Simulation summary

At the r²SCAN+U level, monoclinic B2O5W (P21/c) shows a density of 6.95 g/cm³ and an energy above competing phases of 66 meV/atom.

At the r²SCAN level, hexagonal Er2Fe6Co6P7 (erbium iron cobalt phosphide) (P-6) shows a density of 8.27 g/cm³, an energy above competing phases of 5 meV/atom and a states at Fermi level of 0.38 per eV per atom.

At the r²SCAN level, hexagonal YGa3Ge (yttrium gallium germanide) (P63mc) shows a density of 5.66 g/cm³, an energy above competing phases of 26 meV/atom and a cohesive energy of 3.75 eV/atom.

According to r²SCAN, orthorhombic praseodymium(III) hydride (PrH3) (Pnnm) has a density of 5.70 g/cm³ and an energy above competing phases of 32 meV/atom. Experimentally, PrH3 (Fm-3m) has a density of 5.813 g/cm³ (X-ray).

According to r²SCAN+rVV10, triclinic LaScC2 (lanthanum scandium carbide) (P1) (no spin) has a density of 5.29 g/cm³, a cohesive energy of 6.26 eV/atom and a states at Fermi level of 0.082 per eV per atom.

According to r²SCAN, tetragonal WMoB (tungsten molybdenum boride) (P4/mbm) has a density of 13.18 g/cm³, a cohesive energy of 6.90 eV/atom and a states at Fermi level of 0.62 per eV per atom.

At the r²SCAN+rVV10 level, orthorhombic AlC2NSi2 (Cmc21) shows a density of 3.24 g/cm³, an energy above competing phases of 41 meV/atom and a cohesive energy of 6.33 eV/atom.

According to r²SCAN, Li2MoTe3 (Pma2) has a density of 5.25 g/cm³, an energy above competing phases of 42 meV/atom, a cohesive energy of 3.31 eV/atom and a states at Fermi level of 0.14 per eV per atom.

According to r²SCAN+rVV10, orthorhombic Re2RuZn2P3 (rhenium ruthenium zinc phosphide) (Pmc21) has a density of 10.40 g/cm³, an energy above competing phases of 176 meV/atom, a cohesive energy of 4.81 eV/atom and a states at Fermi level of 0.43 per eV per atom.

According to r²SCAN, orthorhombic Cr6B (chromium boride) (Cmcm) has a density of 6.63 g/cm³, an energy above competing phases of 9 meV/atom, a cohesive energy of 3.99 eV/atom and a states at Fermi level of 0.24 per eV per atom.

At the r²SCAN level, Ru7C (P63/mmc) shows a density of 11.82 g/cm³, an energy above competing phases of 233 meV/atom, a cohesive energy of 6.23 eV/atom and a states at Fermi level of 0.87 per eV per atom.

According to r²SCAN, monoclinic Ba3P4Sb2 (P21/c) has a density of 4.61 g/cm³, an energy above competing phases of 63 meV/atom and a cohesive energy of 3.66 eV/atom.

According to r²SCAN, orthorhombic Ir2Si3 (iridium silicide) (Pnma) has a density of 10.73 g/cm³, an energy above competing phases of 60 meV/atom, a cohesive energy of 6.28 eV/atom and a states at Fermi level of 0.17 per eV per atom.

At the r²SCAN+rVV10 level, orthorhombic RuNb2O7 (ruthenium niobium oxide) (Pnna) shows a density of 5.76 g/cm³, an energy above competing phases of 82 meV/atom and a cohesive energy of 6.36 eV/atom.

According to r²SCAN, tetragonal intermetallic CaSc2Rh3 (P4/mmm) has a density of 6.92 g/cm³, an energy above competing phases of 3 meV/atom, a cohesive energy of 5.26 eV/atom and a states at Fermi level of 0.32 per eV per atom.

According to r²SCAN, tetragonal lithium tetrahydroborate (LiBH4) (P42/n) has a density of 0.71 g/cm³, an energy above competing phases of 10 meV/atom and a cohesive energy of 3.21 eV/atom. In experiments on LiBH4 (Pnma), the density is 0.666 g/cm³.

At the r²SCAN+rVV10 level, monoclinic ScIn3S6 (scandium indium sulfide) (P21/m) shows a density of 4.17 g/cm³, an energy above competing phases of 34 meV/atom and a cohesive energy of 4.16 eV/atom.

At the rev-vdW-DF2 level, trigonal NiScGa2S5 (nickel scandium gallium sulfide) (P3m1) shows a density of 3.75 g/cm³, an energy above competing phases of 27 meV/atom and a states at Fermi level of 0.19 per eV per atom.

At the r²SCAN level, V3Co2NiSi3 (Amm2) shows a density of 6.30 g/cm³, an energy above competing phases of 32 meV/atom, a cohesive energy of 5.22 eV/atom and a states at Fermi level of 0.42 per eV per atom.

At the r²SCAN level, rhombohedral Rh3Te8 (rhodium telluride) (R-3) shows a density of 8.02 g/cm³, an energy above competing phases of -10 meV/atom, a cohesive energy of 3.53 eV/atom and a states at Fermi level of 0.29 per eV per atom.

According to r²SCAN, BaS2 (I4/mmm) has a density of 3.86 g/cm³, an energy above competing phases of 60 meV/atom and a cohesive energy of 4.25 eV/atom. When BaS2 (YbS2 type, C2/c) is measured, the density is 3.84 g/cm³ (single crystal, X-ray density, X-ray diffraction).

At the r²SCAN+rVV10 level, Y3CuAs2O2 (Pnma) shows a density of 5.83 g/cm³, an energy above competing phases of 164 meV/atom and a cohesive energy of 5.86 eV/atom.

According to r²SCAN+U, monoclinic CrNa3O12ReSrW2 (P2/c) has a density of 6.96 g/cm³ and an energy above competing phases of 45 meV/atom.

At the r²SCAN+rVV10 level, monoclinic Hf2O3Se (C2/m) shows a density of 9.07 g/cm³, an energy above competing phases of 52 meV/atom and a cohesive energy of 7.34 eV/atom.

At the r²SCAN level, orthorhombic Li4O3 (Pnma) shows a density of 1.99 g/cm³, an energy above competing phases of 81 meV/atom and a cohesive energy of 3.76 eV/atom.

At the r²SCAN level, trigonal CaAlGe3 (calcium aluminum germanide) (P-3m1) shows a density of 4.21 g/cm³, an energy above competing phases of 13 meV/atom, a cohesive energy of 3.86 eV/atom and a states at Fermi level of 0.05 per eV per atom.

According to r²SCAN+rVV10, orthorhombic ScMg3TiSb4 (scandium magnesium titanium antimonide) (Pmn21) has a density of 4.83 g/cm³, an energy above competing phases of 146 meV/atom, a cohesive energy of 3.37 eV/atom and a states at Fermi level of 0.21 per eV per atom.

At the r²SCAN+rVV10 level, monoclinic MgV2Se4 (magnesium vanadium selenide) (C2/m) shows a density of 5.12 g/cm³, an energy above competing phases of 46 meV/atom and a cohesive energy of 4.31 eV/atom.

At the r²SCAN level, cubic LiScSi (lithium scandium silicide) (F-43m) shows a density of 2.15 g/cm³, an energy above competing phases of 162 meV/atom and a cohesive energy of 3.87 eV/atom.

According to r²SCAN+rVV10, cubic Hg4Po3Te (P-43m) has a density of 8.69 g/cm³, an energy above competing phases of 21 meV/atom, a cohesive energy of 1.66 eV/atom and a states at Fermi level of 0.01 per eV per atom.

According to r²SCAN+rVV10, trigonal Ni3BiN (nickel bismuth nitride) (P3) has a density of 9.14 g/cm³, an energy above competing phases of 138 meV/atom, a cohesive energy of 4.29 eV/atom and a states at Fermi level of 0.59 per eV per atom.

At the r²SCAN+rVV10 level, Rb2(NH2)Cl (R-3m) shows a density of 2.84 g/cm³, an energy above competing phases of 253 meV/atom and a cohesive energy of 2.87 eV/atom.